DFT results

[DFT (LDA)] B2V3 (P4/mbm), (100) surface plane, 8.5 Å film: density of states within about 0.2 eV of the Fermi level = 0.705 states/eV per atom
[DFT-PBEsol] Zr3Ta2AlC2 (P3m1), (11-20) surface, 4.7 Å film: density of states within about 0.2 eV of the Fermi level = 0.933 states/eV per atom